Computed values

PBEsol predicts that PtPd3Ni4 in I4/mmm (under biaxial strain of -1.5% in the (001) plane) has a N(E) within ~0.2 eV of E_F of 1.542 states/eV per atom, a spin polarisation near the Fermi level of -68.49 %, a highest spin magnetic moment among all atomic sites of 0.742 μ_B, a total energy per atom referenced to zero strain of 4.435 meV/atom and an average in-plane stress (tensile positive) of -3.773 GPa. r2SCAN gives TiNbW2C3 in Cm an atomic volume of 11.6 Å³ per atom. PBEsol gives IrCo2 in P-3m1 (under biaxial strain of +2.4% in the (0001) plane) a theoretical E_gap of 0.00 eV. PBEsol gives Ba2CN2Cl2 in C2/m a Hill shear modulus of 12.60 GPa, an E_VRH of 34.23 GPa, a Poisson's ratio ν_H in the Hill approximation of 0.358, a speed of sound (longitudinal, polycrystalline) of 3.866 km/s and a shear sound speed (polycrystalline) of 1.817 km/s. PBEsol gives Ga2TeSe4 in I4/m (uniaxial strain ε = +2% along [001]) an atomic volume of 25.4 Å³ per atom. r2SCAN predicts that Y2Re2CSi2 in C2/m has a cell parameter a of 10.94 Å, a cell length b of 3.999 Å, a lattice parameter c of 6.936 Å, a calculated density of 8.566 g/cm^3, an avg. NN distance r_NN of 2.280 Å and a conventional-cell β of 127.8 °. r2SCAN predicts that Y3Ni2Ag3 in P-62m (+2% biaxial strain in the (0001) plane, other dimensions held) (remark: doubtful: the average over energy may be far from the value at the Fermi level itself, and can even change the other way) has a N(E) within ~0.2 eV of E_F of 0.710 states/eV per atom. SOGGA gives MgFeCl6 in R-3 (magnetic moments reversed on every other (10-11) plane) a net magnetic moment μ of 0.00 μB per atom. TM gives NbCu7 in Fm-3m an atomic volume of 12.4 Å³ per atom. r2SCAN gives Mg2Zn5S5Se2 in Cm an atomic volume of 21.3 Å³ per atom. PBEsol predicts that Ta8W in I4/mmm has a N(E) within ~0.2 eV of E_F of 1.189 states/eV per atom. PBEsol predicts that Ag8Pb in I4/mmm has a single-crystal elastic constant C44 of 39.76 GPa, a Poisson's ratio ν_H in the Hill approximation of 0.382, a speed of sound (longitudinal, polycrystalline) of 3.523 km/s, a shear sound speed (polycrystalline) of 1.540 km/s and a θ_D from the mean sound velocity of 198.4 K. HSE06 predicts that Sc3AlN4 in P2_1/m has a theoretical E_gap of 1.30 eV. PBEsol predicts that Ga5Al3As8 in R3m has an atomic volume of 22.8 Å³ per atom. r2SCAN predicts that NbPSe in P4/nmm has a K_0 of 44 GPa. r2SCAN+D3(BJ) gives CdY2Cu2 in P4/mbm a N(E) within ~0.2 eV of E_F of 0.827 states/eV per atom.